Simulation summary

Within SevenNet-l3i5 (machine-learned potential), AsLa$_{3}$P$_{4}$Sc$_{2}$ (space group Immm) is found to have a highest zone-centre vibration of the computed cell of 293.7 cm⁻¹ and an energy of mixing from La5P4As and Sc5P4As in the Immm structure of 100.4 meV/atom.
TlGa3O4Cl4 (space group Fmm2) was studied in HSE06+D3(BJ), where its highest zone-centre vibration of the computed cell equals 738.6 cm⁻¹.
MnZn3Te4 (space group P-42m) (+0.8% biaxial strain in the (110) plane) was studied in PET-OMat-S+D3(BJ) (machine-learned potential), where its highest zone-centre vibration of the computed cell equals 213.7 cm⁻¹, its energy relative to the unstrained cell equals 0.979 meV/atom and its mean in-plane stress, positive in tension equals 0.661 GPa.
Within rVV10, BaBr$_{4}$Pb (space group P-1) is found to have a highest zone-centre vibration of the computed cell of 139.2 cm⁻¹.